Computed values

Q: What does PBE0-D3(BJ)//ωB97X-D3(BJ) give for dissociative electron ionisation of isolated ScCl2(NiPr2) to ScCl(NiPr2)⁺ + Cl + 2e⁻ (cation rearranged) (remark: not checked against measurements)?
A: The 0 K thermochemical threshold energy is 10.89 eV.

Task: estimate the RPBE on r2SCAN geometries result for Pd_Ta at the unstable stacking fault along the 1/2[1-11] slip path on (110) in tantalum (Im-3m, #229) (remark: not checked against measurements).
Answer: segregation energy at the site closest to the fault plane (negative = bound) 0.084 eV and segregation energy at the lowest-energy site near the fault (negative = bound) 0.031 eV